Calculated properties

bilayer of GaSe-type GaInTe2 (Te-Ga-In-Te from the bottom) on GaSe-type GaInTe2 (Te-In-Ga-Te from the bottom) in AbbA BccB stacking, sites lettered from the bottom, anions in capitals / rev-vdW-DF2 with spin-orbit coupling (remark: not checked against measurements) / average electrostatic potential at the top-layer atoms relative to the bottom-layer atoms: -58.7 mV